{"compound": "amorphous HfO2 surface bearing 6.7 OH groups per nm²", "system": "reaction [C4H9S]* + HfCpCl3 → Cl* + [C4H9S]Hf(C5H5)Cl2 (HfCpCl3 = trichloro(cyclopentadienyl)hafnium) at a full inhibitor layer of butanethiol (bound by BuSH + OH* → C4H9S* + H2O; 3.3 per nm²), cell footprint 1.19 nm², gas pressure set to 10 Pa", "method": "transition-state theory on r2SCAN+rVV10", "remark": "not checked against measurements; in the adsorbed product the ligand only bridges to the surface; one patch of a glass that a learned potential made; with estimated vibrations", "kB T² d ln k_des/dT for the gaseous product at 250 °C [eV]": 0.74, "base-10 logarithm of the Arrhenius A factor for release of the gaseous product from the surface, in s⁻¹, at 250 °C": 19.9, "common logarithm of k_des in s⁻¹ for the volatile product at 250 °C": 12.8}
{"compound": "clean W(110) surface", "system": "reaction Hf(MeCp)2Me2 → Hf(MeCp)Me2* + MeCp* (Hf(MeCp)2Me2 = dimethylbis(methylcyclopentadienyl)hafnium) at a full inhibitor layer of acetylacetone (enol) (bound by Hacac → C5H7O2* + ½ H2; 2.7 per nm²), supercell area of 1.48 nm²", "method": "optB88-vdW//r2SCAN+rVV10", "remark": "not checked against measurements; from a constrained structure, not a true saddle; the inhibitors move aside, over an unknown barrier", "energy of the transition state with respect to the separated reactants [eV]": 6.89, "activation energy from the adsorbed state [eV]": 7.74}
{"compound": "clean (100) surface of TiN", "system": "reaction [C5HF6O2]* + Mo(CO)6 → [C5HF6O2]Mo(CO)5* + CO at a full inhibitor layer of hexafluoroacetylacetone (enol) (bound by Hhfac → C5HO2F6* + ½ H2; 2.8 per nm²), cell footprint 1.78 nm², gas pressure set to 10 Pa", "method": "transition-state theory on r2SCAN+rVV10", "remark": "not checked against measurements; from a constrained structure, not a true saddle; its electronic state is in doubt; with estimated vibrations", "Arrhenius activation energy of the reaction from the adsorbed state at 250 °C [eV]": 4.51, "log10 of the forward prefactor in s⁻¹ at 250 °C, with the adsorbed state as the initial state": 10.6, "log10[k(250 °C)/s⁻¹] for the adsorbed precursor state reacting": -32.8}
{"compound": "clean Cu(100) surface", "system": "reaction [C4H9S]* + Ru(EtCp)2 → EtCp* + [C4H9S]Ru(EtCp) (Ru(EtCp)2 = bis(ethylcyclopentadienyl)ruthenium) at a full inhibitor layer of butanethiol (bound by BuSH → C4H9S* + ½ H2; 5.9 per nm²), supercell area of 1.01 nm²", "method": "r2SCAN+rVV10", "remark": "not checked against measurements; a surface atom is drawn up, over an unknown barrier; an inhibitor lifts off the surface, over an unknown barrier; from a constrained structure, not a true saddle", "energy of the transition state with respect to the separated reactants [eV]": 4.73}
{"compound": "amorphous SiO2 surface bearing 4.1 OH groups per nm²", "system": "reaction [C2H3O2]* + Mo(MeCp)(CO)2(NO) → [C2H3O2]Mo(MeCp)(CO)(NO)* + CO (Mo(MeCp)(CO)2(NO) = dicarbonyl(methylcyclopentadienyl)(nitrosyl)molybdenum) at a full inhibitor layer of acetic acid (bound by AcOH + OH* → C2H3O2* + H2O; 3.4 per nm²), supercell area of 1.45 nm²", "method": "rev-vdW-DF2//r2SCAN+rVV10", "remark": "not checked against measurements; from a constrained structure, not a true saddle; one patch of a glass that a learned potential made; the slab has a lower form", "energy of the transition state with respect to the separated reactants [eV]": 0.96, "activation energy from the adsorbed state [eV]": 1.59}